Simulation summary

crystal; symmetry; functional; hole mass (in the ab plane) [m_e]; hole mass (along c) [m_e]
GdTbO₂Se; No. 156; r²SCAN; 0.60; 4.2